Computed values

r²SCAN+rVV10 gives tetragonal HfGeTe (P4/nmm) a density of 9.91 g/cm³, an energy above competing phases of 14 meV/atom, a cohesive energy of 5.18 eV/atom and a states at Fermi level of 0.12 per eV per atom. In experiments on it, the density is 9.88 g/cm³ (tetragonal, X-ray density).